Simulation summary

r2SCAN predicts that the (101) surface of Zr2Pd2GaBi [I-42d] (ending in half a plane of Pd over ZrBi, Pd and ZrGa) has a height of occupied surface states above the valence-band maximum (VBM) of 0.15 eV, an offset of the empty surface band minimum below the bulk CBM of 0.11 eV and a tensile surface stress τ averaged over in-plane directions of 2.0 N/m.

r²SCAN with HSE06 band edges gives a native scandium interstitial in Sc₆WO₁₂ [R3̄] (remark: further charges may be stable) a number of singly occupied orbitals in the +3 charge state of 0.00, a number of singly occupied orbitals in the +2 charge state of 1 and a number of singly occupied orbitals in the +1 charge state of 0.00.

r²SCAN+rVV10 with HSE06 band edges gives an interstitial hydrogen atom in Ta₆O₁₃(TeO₃)₂ [P6₃/m] (under the most favorable growth conditions for the defect) (remark: further charges may be stable) a defect formation energy with E_F halfway between the VBM and CBM of 0.22 eV.

r2SCAN gives the (145̄0) facet of Y₃IrO₆ [R3̄] (YO₂ termination above YIrO₂) an outward shift δz of outer Y atoms with respect to mid-slab of -0.13 Å.